DFT results

Crystal, Symmetry, System, Functional, Remark, Result
3C-SiC, -, Pd interstitial defect (Pd(i)), r²SCAN with HSE06 band edges, further charges may be stable, unpaired electrons (charge +2) 0.00; unpaired electrons (charge +1) 1; unpaired electrons (charge 0) 0.00
zinc-blende InP, -, H-H pair (H(i)–H(i)), r²SCAN, -, binding energy (positive if they attract) (H_i(+1) + H_i(+1) → H_i–H_i(+2)) -0.28 eV; binding energy (positive if they attract) (H_i(-1) + H_i(+1) → H_i–H_i(0)) 1.96 eV
gallium aluminum antimonide (GaAl2Sb3), "Cc, no. 9", self-trapped electron polaron, r²SCAN+rVV10, no self-trapped carrier was found, trapping energy 0.00 eV
Tl2Cu(SeO4)2·6H2O (1 0 0), "P21/c, no. 14", "terminated by 2 O, with Tl beneath, from the bulk band edges", HSE06, -, ionization energy 7.50 eV
α-Al2O3, "R-3c, no. 167", La-C pair (La(Al)–C(Al)), r²SCAN, C_Al–La_Al(-4) has rearranged away from the named sites; the host may rearrange around C_Al–La_Al(-4); C_Al–La_Al(-4) may not be converged; C_Al–La_Al(-5) can rearrange into a lower defect; C_Al–La_Al(-5) has rearranged away from the named sites; the host may rearrange around C_Al–La_Al(-5); C_Al–La_Al(-5) may not be converged, transition level above valence band (-4/-5) 6.06 eV
gadolinium molybdenum oxide (Gd2Mo2O7), "I41/a, no. 88", "(1 0 0) surface, terminated by half a layer of O, with half a layer of GdMo, half a layer of O and GdMoO3 beneath, from the bulk band edges", r²SCAN+U, -, ionization energy 4.10 eV
Zn3SeS2, "Cc, no. 9", "Zn vacancy (V(Zn)), Wyckoff 4a (0.02, 0.24, 0.5), at the chemical potential limit that most favors the defect", r²SCAN with HSE06 band edges, -, formation energy with Fermi level at valence band top (charge +2) 1.77 eV; formation energy with Fermi level at valence band top (charge +1) 2.98 eV; formation energy with Fermi level at valence band top (charge 0) 2.71 eV; formation energy with Fermi level at valence band top (charge -1) 3.02 eV; formation energy with Fermi level at valence band top (charge -2) 4.21 eV
vanadium manganese iron silicide (VMnFeSi), "F-43m, no. 216", "(1 1 0) surface, VMnFeSi-terminated, with VMnFeSi beneath", r²SCAN, -, work function 4.73 eV
iron vanadium molybdenum oxide (FeVMoO7), "P-1, no. 2", "(0 1 0) surface, O-terminated, with FeO4 beneath", r²SCAN+U, -, surface energy 0.22 J/m2
beta-NiC2O4, -, -, r²SCAN+U, -, volume 9.8 Å³/atom
TlYTe2, R-3m, "(0001) surface, ending in half a plane of Tl over Te", r²SCAN+rVV10, -, surface energy 0.32 J/m2
Na4OI2 (0 0 1), "I4/mmm, no. 139", "I-terminated, with Na beneath, from the bulk band edges", r²SCAN, -, electron affinity 1.74 eV
Co-Pt compound Co8Pt3, "C2/m, no. 12", "(0 1 0) surface, Co8Pt3-terminated, with Co8Pt3 beneath", r²SCAN, -, work function 4.66 eV
cubic TiLaO3 (3 1 0), "Pm-3m, no. 221", "terminated by La (out of LaTiO), with 2 O beneath", r²SCAN, -, work function 2.48 eV
Mg3BN3, P4/mmm, "N vacancy, site 1c at 0.5 0.5 0", DD-RSH-CAM, further charges may be stable, transition level above valence band (+3/+2) 0.60 eV; transition level below conduction band (+3/+2) 1.28 eV; transition level above valence band (+2/+1) 1.22 eV; transition level below conduction band (+2/+1) 0.65 eV; transition level above valence band (+1/0) 1.85 eV; transition level below conduction band (+1/0) 0.02 eV
Sr2Mn2O5, Pbam, "(110) surface, ending in MnO over Sr", r²SCAN+U, -, outer atoms move out from slab middle (Mn) -0.09 Å; outer atoms move out from slab middle (O) 0.06 Å
V10Si6C (0001), "P-31m, no. 162", "V3Si3-terminated, with V2C beneath", r²SCAN, -, work function 4.42 eV
indium gallium zinc oxide (InGaZnO4), "P2/m, no. 10", "vacancy-Sn pair (V(Ga)–Sn(In)), chemically ordered alloy", r²SCAN, the host may rearrange around Sn_In–v_Ga(+1), metastable transition level above valence band (+1/0) 0.03 eV
barium platinum zirconium oxide (Ba2PtZrO6), "Fm-3m, no. 225", La atom occupying a Ba lattice site (La(Ba)), r²SCAN with HSE06 band edges, further charges may be stable, emission width at 300 K (hole capture at charge 0) 0.67 eV
Cu10Te4S13, Cm, "interstitial Te, in the growth that favours it most", r²SCAN with HSE06 band edges, further charges may be stable, formation energy with Fermi level at valence band top (charge 0) 1.56 eV
Zr-Ni-Ga compound Zr6NiGa2, "P-62m, no. 189", "(11-20) surface, terminated by 2 Zr, with NiGa2 beneath", r²SCAN, -, work function 3.46 eV
CuInTe2, I-42d, "V on Cu's site, in the growth that favours it most", r²SCAN+rVV10 with HSE06 band edges, -, formation energy with Fermi level at valence band top (charge +2) 0.82 eV; formation energy with Fermi level at valence band top (charge +1) 0.84 eV; formation energy with Fermi level at valence band top (charge 0) 1.76 eV; formation energy with Fermi level at valence band top (charge -1) 3.22 eV
ZrSiO4, "I41/amd, no. 141", N-F pair (N(O)–F(O)), HSE06, -, binding energy (positive if they attract) (F_O(+1) + N_O(+1) → F_O–N_O(+2)) -0.11 eV; binding energy (positive if they attract) (F_O(+1) + N_O(0) → F_O–N_O(+1)) 0.22 eV; binding energy (positive if they attract) (F_O(+1) + N_O(-1) → F_O–N_O(0)) 0.61 eV
calcium magnesium oxide (Ca3MgO4), "Pmmm, no. 47", "(1 0 2) surface, Ca3MgO4-terminated, with Ca3MgO4 beneath, from the bulk band edges", HSE06, -, ionization energy 5.11 eV